First-principles data

| Compound | System | Theory | Remark | ¹⁷O quadrupole coupling C_Q (eQV_zz/h) [MHz] |
|---|---|---|---|---|
| amorphous InGaZnO4 | O atom (bonded to 1 In, 1 Ga and 1 Zn; 3.16 Å from the defect) at an O vacancy (charge +2; the missing O was bonded to 1 In, 1 Ga and 1 Zn; nearest metals Zn at 2.3 Å, In at 2.6 Å, Ga at 2.7 Å, Zn at 3.2 Å and In at 3.4 Å) | HSE06 on r2SCAN geometries | such values missed their lab check; a learned potential made the glass | 5.83 |